AsNi$_2$Sn (space group Pmmn, orthorhombic), (001) surface plane, 19.5 Å film
functional: HSE06 hybrid DFT
remark: doubtful: it includes the strain energy of another functional's geometry
surface formation energy: 1.2 J m-2

Ge$_2$LaNiRu (space group I$\bar{4}$m2, tetragonal), (100) surface plane, 10.2 Å film
functional: optB88-vdW
remark: doubtful: it includes the strain energy of another functional's geometry
surface formation energy: 1.5 J m-2

monoclinic UPb2TeO8(001) surface (space group P21/c), slab thickness = 7.9 Å
functional: r2SCAN meta-GGA
surface formation energy: 0.6 J m-2

AuBi$_4$Pd$_2$ (space group R$\bar{3}$m, rhombohedral), (10$\bar{1}$1) surface plane, 11.8 Å film
functional: r2SCAN meta-GGA
surface formation energy: 0.5 J m-2

In$_2$MgRh$_3$ (space group Cmmm, orthorhombic), (010) surface plane, 20.1 Å film
functional: DFT (PBEsol)
surface formation energy: 1.7 J m-2

Co$_4$Ni (space group C2/m, monoclinic), (001) surface plane, 10.5 Å film
functional: DFT (PBEsol)
surface formation energy: 3.1 J m-2

CaMg$_4$Pd$_2$ (space group P4$_2$/mnm, tetragonal), (001) surface plane, 6.6 Å film
functional: r2SCAN+rVV10
surface formation energy: 1.1 J m-2

Co$_4$FeNi$_2$ (space group R3m, rhombohedral), (11$\bar{2}$0) surface plane, 4.9 Å film
functional: r2SCAN meta-GGA
surface formation energy: 2.5 J m-2